Computed values

## amorphous HfO$_2$ with 6.7×10¹⁴ OH/cm², (cyclopentadienyl)tris(dimethylamido)hafnium adsorbed on a full inhibitor layer of octylphosphonic acid (bound by OctPO3H2 + OH* → PC8H17O3* + H* + H2O; 5.0 per nm²), less one molecule per cell,, 1.19 nm² surface unit cell, gas-phase pressure of 10 Pa
transition-state theory on ωB97M-V//r²SCAN+rVV10 results
remark: not checked against measurements; one patch of a glass that a learned potential made; the reference layer relaxed to a lower form; with estimated vibrations
log10 of the equilibrium fractional coverage by the intact molecule, ignoring reactions (250 °C): -7.7

## Ru(0001), with a quarter layer of O in hcp hollows (2×2), reaction [C4H9S]* + Ru(EtCp)2 → EtCp* + [C4H9S]Ru(EtCp) (Ru(EtCp)2 = bis(ethylcyclopentadienyl)ruthenium) at a full inhibitor layer of butanethiol (bound by BuSH → C4H9S* + ½ H2; 5.7 per nm²), less one molecule per cell,, 1.76 nm² cell
r²SCAN+rVV10 results
remark: not checked against measurements; an inhibitor lifts off the surface, over an unknown barrier; from a constrained structure, not a true saddle; the reference layer relaxed to a lower form
transition-state energy (relative to the separated reactants): 4.50 eV
activation barrier (from the adsorbed state): 5.10 eV

## clean TiN(100), MoCl5 adsorbed on a full inhibitor layer of diethyl sulfide (bound by Et2S → C2H5S* + C2H5*; 2.2 per nm²), simulation cell cross-section 1.78 nm²
rev-vdW-DF2//r²SCAN+rVV10 results
remark: not checked against measurements
molecular adsorption energy (negative if bound): -2.94 eV

## a-SiO$_2$ (4.1 OH/nm²) bearing O-Co(C$_5$H$_5$)* formed by O-H* + Cp2Co → O-Co(C$_5$H$_5$)* + CpH, H2 adsorbed, simulation cell cross-section 1.45 nm²
rev-vdW-DF2//r²SCAN+rVV10 results
remark: not checked against measurements; one patch of a glass that a learned potential made; the precursor's own reaction is doubtful; the slab has a lower form
molecular adsorption energy (negative if bound): -0.88 eV

## bare W(110), reaction [C4H9S]* + W(CO)6 → [C4H9S]W(CO)5* + CO at a full inhibitor layer of butanethiol (bound by BuSH → C4H9S* + ½ H2; 6.1 per nm²), 1.48 nm² cell
optB88-vdW//r²SCAN+rVV10 results
remark: not checked against measurements; other bonds change too
reaction energy (from the separated reactants to the separated products): 2.33 eV